Calculations on an interstitial S atom in cubic perovskite SrTaO₃ in Pm3̄m, cubic with r²SCAN yield a ΔM_tot of the cell on adding one S atom of 0.00 μB. With r²SCAN, we obtain for an interstitial S atom in SrPr₄Sn₁₅ in P4/mmm, tetragonal (remark: 4f moments left out) a ΔM_tot of the cell on adding one S atom of 0.00 μB. Calculations on an interstitial S atom in Co₇NiSi₁₆ in Fm3̄m, cubic with r²SCAN yield a ΔM_tot of the cell on adding one S atom of 0.00 μB.